| Compound | Space group | Method | G-modulus [GPa] | E [GPa] |
|---|---|---|---|---|
| Sc₂GaAs | Cmcm, #63 | r²SCAN | 53 | 131 |
| CaMg₄Cu₂ | P4₂/mnm, #136 | r²SCAN | 22 | 58 |
| Y6Bi17VO36 | P1 | r²SCAN | 26 | 68 |
| PdInSb | P42/mmc | r²SCAN | 23 | 64 |